Na4ClF3 [Pm-3m, cubic] by MACE-MPA-0 (machine-learned potential) (remark: doubtful: the cell and its end members may not have kept one structure) => energy of mixing from NaF and NaCl in the Fm-3m structure 108.9 meV/atom